Simulation summary

crystal  space group  system  method  formation energy E_f [eV]
Ta₂Nb₂TiC₅  R3m  neutral carbon vacancy (V_{C}) (next to 3 Nb and 3 Ti), 40-site supercell, all Δμ = 0 relative to the elemental phases  SevenNet-l3i5 (machine-learned potential)  0.50